Simulation summary

amorphous Si₀.₂₆C₀.₇₄ (ρ = 2.855 g/cm³) | r²SCAN+rVV10 (remark: a learned potential made the glass) | elastic modulus (E): 301 GPa | mean bond length: 1.732 Å | formation energy E_f: 0.546 eV atom⁻¹ | pressure P: 6.1 GPa
amorphous Si₀.₅₉B₀.₀₅N₀.₃₆ (ρ = 2.596 g/cm³) | r²SCAN+rVV10 (remark: a learned potential made the glass) | elastic modulus (E): 166 GPa | CN_avg: 3.60 | mean bond length: 1.970 Å | formation energy E_f: -0.513 eV atom⁻¹ | pressure P: -0.76 GPa